r2SCAN meta-GGA gives Ag₂Pt₃ in I4/mmm an average QTAIM charge of Pt of -0.09 e and an average QTAIM charge of Ag of 0.14 e.
r2SCAN meta-GGA predicts that MnPt₉Y₂ in P4/mmm has an average QTAIM charge of Y of 1.80 e, an average QTAIM charge of Mn of 1.13 e and an average QTAIM charge of Pt of -0.52 e.
r2SCAN+rVV10 gives Bi₂NdRb₃Se₆ in C2/m an average QTAIM charge of Rb of 0.79 e, an average QTAIM charge of Nd of 1.89 e, an average QTAIM charge of Bi of 1.20 e and an average QTAIM charge of Se of -1.11 e.
r2SCAN meta-GGA gives BaGe₃Ni₅ in Cmcm an average QTAIM charge of Ba of 1.24 e, an average QTAIM charge of Ni of -0.16 e and an average QTAIM charge of Ge of -0.15 e.
r2SCAN meta-GGA gives TiVMnFe in P4mm an average QTAIM charge of Ti of 1.14 e, an average QTAIM charge of V of 0.70 e, an average QTAIM charge of Mn of -0.84 e and an average QTAIM charge of Fe of -1.00 e.
r2SCAN meta-GGA gives F₈MoNa₂ in P1 an average QTAIM charge of Na of 0.92 e, an average QTAIM charge of Mo of 3.23 e and an average QTAIM charge of F of -0.63 e.
r2SCAN+rVV10 predicts that Br₂PdSe in P-1 has an average QTAIM charge of Pd of 0.33 e, an average QTAIM charge of Se of 0.20 e and an average QTAIM charge of Br of -0.26 e.
r2SCAN meta-GGA gives CuRh₅V₄ in P4/mmm an average QTAIM charge of V of 1.09 e, an average QTAIM charge of Rh of -0.90 e and an average QTAIM charge of Cu of 0.14 e.
r2SCAN meta-GGA gives Au₂Ga₂YZn in P-3m1 an average QTAIM charge of Y of 1.76 e, an average QTAIM charge of Au of -1.23 e, an average QTAIM charge of Zn of 0.42 e and an average QTAIM charge of Ga of 0.14 e.
r2SCAN+U predicts that KCr(C2O4)2·2H2O in C2/m has an average QTAIM charge of K of 0.91 e, an average QTAIM charge of Cr of 1.94 e, an average QTAIM charge of H of 0.66 e, an average QTAIM charge of C of 1.73 e and an average QTAIM charge of O of -1.24 e.
r2SCAN meta-GGA gives Au₃Ba₂Ga₅ in Ibam an average QTAIM charge of Ba of 1.29 e, an average QTAIM charge of Au of -1.03 e and an average QTAIM charge of Ga of 0.10 e.
r2SCAN meta-GGA predicts that ZrNi4Cu in F-43m has an average QTAIM charge of Zr of 1.69 e, an average QTAIM charge of Ni of -0.40 e and an average QTAIM charge of Cu of -0.11 e.
r2SCAN meta-GGA predicts that P₄Re in Pbca has an average QTAIM charge of Re of 0.52 e and an average QTAIM charge of P of -0.13 e.
r2SCAN+rVV10 gives La6AgN3 in P21/m an average QTAIM charge of Ag of -1.52 e, an average QTAIM charge of La of 1.15 e and an average QTAIM charge of N of -1.79 e.
r2SCAN meta-GGA predicts that Ge₃O₉RbTa in P-6c2 has an average QTAIM charge of Rb of 0.91 e, an average QTAIM charge of Ge of 2.53 e, an average QTAIM charge of Ta of 3.13 e and an average QTAIM charge of O of -1.29 e.
r2SCAN+rVV10 predicts that Fe₃SeTe₂ in Cmm2 has an average QTAIM charge of Fe of 0.61 e, an average QTAIM charge of Te of -0.51 e and an average QTAIM charge of Se of -0.81 e.